First-principles data

According to HSE06 ΔSCF on r2SCAN+rVV10 geometries, a C atom (in C8H17CoN2; bonded to 3 H and C; C-C 1.50 Å) of the adsorbed product of the step O-H* + Co(iPr-amd)2 → O-Co(iPr-amd)* + HiPr-amd (iPr-amd = N,N'-diisopropylacetamidinato) on α-cristobalite SiO2(101) slab with single (Q3) silanols at a coverage of 4.9 nm⁻² (at a coverage of 0.61/nm²) (remark: its lab check passed, but had no case like this; the product may have lower forms) has a C 1s binding energy (referenced to the vacuum level of the adsorbate-free surface, calibrated to one measured line) of 290.98 eV. At the PBEsol ΔSCF on r2SCAN+rVV10 geometries level, a C atom (in C2H6N; bonded to 3 H and N; one of 2 alike) of reacted Sn(NMe2)4 (split into C6H18N3Sn (on Cu) and C2H6N (on Cu)) on clean Cu(100) (at a coverage of 0.99/nm²) (remark: its lab check passed, but had no case like this; other products may be lower) shows an EB(C 1s) (EF = 0, calibrated to one experimental line) of 284.76 eV. At the PBEsol ΔSCF on r2SCAN+rVV10 geometries level, a C atom (in CH3Cl2Si; bonded to 3 H and Si) of reacted SiMeCl3 (split into CH3Cl2Si (on Hf and O) and Cl (on Hf)) on hydroxylated monoclinic HfO2(-111) surface (2.3 terminal OH/nm², 2.3 bridging OH/nm²) (at a coverage of 0.76/nm²) (remark: its lab check passed, but had no case like this; other products may be lower) shows a C 1s binding energy (referenced to the vacuum level of the adsorbate-free surface, calibrated to one measured line) of 289.57 eV. At the PBEsol ΔSCF on r2SCAN+rVV10 geometries level, a C atom (bonded to H, N and 2 C; one of 2 alike) of intact adsorbed SiH3(NiPr2) on pristine monoclinic ZrO2(-111) (at a coverage of 0.75/nm²) (remark: its lab check passed, but had no case like this) shows a C 1s binding energy (referenced to the vacuum level of the adsorbate-free surface, calibrated to one measured line) of 290.32 eV. At the HSE06 ΔSCF on r2SCAN+rVV10 geometries level, a C atom (in C8H21N3Ta; bonded to 3 H and C; one of 5 alike) of the adsorbed product of the step N-Ta(NtBu)(NEt2)2* + NH3 → N-Ta(NtBu)(NH2)(NEt2)* + HNEt2 (earlier: Ta(NtBu)(NEt2)3 binds at N-H and loses NEt2 as HNEt2) on Si3N4(0001) (β phase, NH2: 6.0 nm⁻², NH: 6.0 nm⁻²) (at a coverage of 0.67/nm²) (remark: its lab check passed, but had no case like this; the product may have lower forms) shows a C 1s binding energy (referenced to the vacuum level of the adsorbate-free surface, calibrated to one measured line) of 289.04 eV.